orthorhombic NbMo (Cmm2) / r²SCAN / density of states within about 0.2 eV of the Fermi level: 0.640 states/eV per atom
hexagonal LiRuN (P6_3mc), biaxial ε∥ = +2.4%, (0001) plane / SevenNet-0 (machine-learned potential) / energy relative to the unstrained cell: 4.973 meV/atom / mean in-plane stress, positive in tension: 3.204 GPa
orthorhombic Sr3ZnHF7 (Amm2) / GGA-PBEsol (remark: doubtful) / mean electron mass: 1.29 m_e
trigonal magnesium germanium nitride (P3m1), biaxial ε∥ = -2%, (0001) plane / GGA-PBEsol (remark: doubtful) / hole mass (harmonic mean over directions): 0.496 m_e
MgAgP2 (P-6m2), at 6 GPa / MS2 / density of states within about 0.2 eV of the Fermi level: 0.348 states/eV per atom / mean Fermi velocity: 8.175 10⁵ m/s
tetragonal Pb2TiNbO6 (P4/mmm), -3% [110] uniaxial strain / PW91 / computed band gap: 0.0 eV
rhombohedral Li2BrCl (R-3m) / GGA-PBEsol / volume: 18 Å³/atom
cubic iron palladium (Pm-3m) / GGA-PBEsol (remark: not the ground state) / density of states within about 0.2 eV of the Fermi level: 1.506 states/eV per atom / mean Fermi velocity: 2.641 10⁵ m/s / spin polarisation near the Fermi level: -84.28 % / largest spin moment on one atom: 3.153 μB; vs lab value: FePd (CuAuI type, P4/mmm): ordered moment 2.85 μB (for Fe)
cubic Mg3Sb2P4 (P-43m), under biaxial strain of +3.6% in the (001) plane, other dimensions fixed / MACE-MPA-0 (machine-learned potential) / energy relative to the unstrained cell: 21.12 meV/atom / mean in-plane stress, positive in tension: 3.537 GPa
trigonal WSSe (P-3m1) / PET-OMat-S+D3(BJ) (machine-learned potential) / volume: 19 Å³/atom
trigonal Al3P2As (P3m1) / PET-OMat-S (machine-learned potential) / shear modulus (Hill average): 44.24 GPa / Young's modulus (Hill average): 111.3 GPa / elastic constant C11: 143.8 GPa / elastic constant C12: 47.41 GPa / elastic constant C13: 38.44 GPa / elastic constant C33: 153.4 GPa
rhombohedral BiSbTe3 (R3m), pressure: 6 GPa / WC / computed band gap: 0.0 eV